RbCuF6 [R-3m] (on the lattice of RbAgF6) was studied in hybrid DFT (HSE06), where its mean nearest-neighbour distance equals 1.935 Å and its average of the 6 shortest interatomic distances from the Cu site equals 1.765 Å.
Within LAK, CrNbF6 [P4/mmm] (spins ferromagnetic) (remark: doubtful: it includes the strain energy of another functional's geometry) is found to have a formation enthalpy of -3.16 eV per atom.
Within DFT-PBEsol, Cu2CdSiS2Se2 [Fmm2, no. 42] is found to have a K0 of 76 GPa.
A sheet of SnS2 (+3% biaxial strain in its plane) was studied in PBEsol+D3(BJ), where its energy difference ΔE with respect to the unstrained lattice equals 18.50 meV/atom and its avg. in-plane σ2D (tension > 0) equals 2.485 N/m.
Within B1WC, Li2HgSnS2Se2 [Fmm2, no. 42] is found to have an average volume per atom of 23.8 Å3/atom.
cesium bisulfide [P21/m, no. 11] was studied in PBEsol+D4, where its formation enthalpy equals -0.86 eV per atom. When CsHS (Pm-3m) is measured, the formation enthalpy is -263.2 kJ/mol.
Within MEAM (force field), Pd5Cu [Cmmm, no. 65] (-0.75% isotropic strain within the (001) plane) is found to have an energy difference ΔE with respect to the unstrained lattice of 0.696 meV/atom and an avg. in-plane stress (+ = tension) of -1.072 GPa.
Within DFT-PBEsol, ordered ZnSiAs1.5Sb0.5 [C2, no. 5] (remark: without LO-TO splitting) is found to have an ω_max(Γ) of 379 cm-1.
AlB2-type uranium disilicide (+1% isotropic strain within the (10-10) plane) was studied in PBEsol+SOC, where its electronic density of states near the Fermi level (within about 0.2 eV) equals 1.809 states/eV per atom, its largest local spin magnetic moment μ_spin equals 0.941 Bohr magnetons and its maximum absolute local orbital moment equals 1.377 Bohr magnetons.
Within MACE-MPA-0 (machine-learned potential), IrPt4Ni3 [I4/mmm, no. 139] (remark: without LO-TO splitting) is found to have an ω_max(Γ) of 222 cm-1.
chalcopyrite zinc silicon diarsenide (under uniaxial strain of +3.6% in the [001] direction, other dimensions fixed) was studied in DFT-PBEsol, where its mh* (harmonic average over directions) equals 0.137 mₑ, its energy difference ΔE with respect to the unstrained lattice equals 9.321 meV/atom and its uniaxial stress (tension positive) equals 3.922 GPa.
Within DFT-PBEsol, Fe3CoNi8 [Cmmm] (+1% biaxial strain in the (001) plane) is found to have an electronic density of states near the Fermi level (within about 0.4 eV) of 0.847 states/eV per atom, a spin polarization around the Fermi energy of -58.62 %, a largest local spin magnetic moment μ_spin of 2.808 Bohr magnetons, an energy difference ΔE with respect to the unstrained lattice of 1.748 meV/atom and an avg. in-plane stress (+ = tension) of 2.795 GPa.
Within DFT (LDA), Ta7Ir [Pm-3] is found to have an electronic density of states near the Fermi level (within about 0.2 eV) of 0.880 states/eV per atom.
Within vdW-DF-cx, C16H28CuN2O2 [C2/c] (-1.5% biaxial strain in the (100) plane) is found to have a largest local spin magnetic moment μ_spin of 0.496 Bohr magnetons.
LaYPt4Ni6 [Immm] (no spin) was studied in DFT-PBEsol, where its average volume per atom equals 15.4 Å3/atom.
Within SCAN+rVV10, Cr5Ir [P4/mmm] (at 4 GPa) (remark: doubtful) is found to have an average volume per atom of 12.3 Å3/atom.
MnZr3O8 [R-3m, no. 166] (lattice parameters set to MnRh3O8 values) was studied in PBEsol+DMFT, where its long-time d-shell moment in the paramagnet (maximum over sites) equals 2.937 Bohr magnetons and its largest equal-time local magnetic moment of any d shell equals 3.144 Bohr magnetons.
Within DFT-PBEsol, Co3Ni3Cu2 [Pmn21] (+0.75% shear strain between [010] and [100]) is found to have a calculated energy band gap of 0.00 eV.
ScPt5P [P4/mmm, no. 123] was studied in DFT (r2SCAN), where its formation enthalpy equals -0.92 eV per atom.
Ti4PdCu [P4/mmm] was studied in revTPSS, where its calculated energy band gap equals 0.00 eV.
Within r²SCAN+D3(BJ), C2H4N2S2 [P21/c] (at 4 GPa) is found to have a lattice parameter along the a axis of 3.603 Å, a crystallographic density Dx of 1.958 g/cm3, a mean nearest-neighbour distance of 1.179 Å, a d_min(N–first shell) of 1.034 Å, a longest center-to-vertex distance in the N coordination polyhedron of 1.034 Å and a volumetric change of -16.06 %.
Within hybrid DFT (HSE06), Ni5PbAs [P4/mmm, no. 123] is found to have an electronic density of states near the Fermi level (within about 0.2 eV) of 0.393 states/eV per atom.
Hf2NbGe2 [P4/mbm, no. 127] was studied in MS1, where its calculated energy band gap equals 0.00 eV.
Au2ZnGa3 [Pn-3m, no. 224] was studied in DFT (r2SCAN), where its formation enthalpy equals -0.22 eV per atom.